First-principles data

- MoS₂ monolayer with an F adatom density of 8.6 nm⁻², simulation cell with a 1.40 nm² cross-section parallel to the surface: r2SCAN+rVV10 (remark: a rebuilt layer, which a real surface needn't reach) ⟨d(Mo–S)⟩ of the intact back bonds before modification for surface Mo bonded to 1 of the added F atoms 2.403 Å, mean bond distance from surface Mo carrying 1 added F to its back-bonded S neighbors, intact bonds, after modification 2.401 Å